Computed values

Within r²SCAN+U, FeMo3O6 (space group R3) is found to have a ρ_calc of 6.31 g/cc and an E_hull (compound itself excluded from the hull) of 16 meV atom⁻¹.
orthorhombic B2CMo3 (space group Cmmm, No. 65) was studied in r2SCAN, where its shear modulus μ equals 180 GPa and its E-modulus equals 457 GPa.
hexagonal As2PdY2 (space group P6_3/mmc, No. 194) was studied in r2SCAN, where its cell volume per atom equals 22.1 Å³/atom.
cubic B4F28Li4Si3 (space group I-43m, No. 217) was studied in G0W0 from r²SCAN, before the exciton, where its theoretical fundamental gap from G0W0 without electron–hole interaction equals 13.30 eV.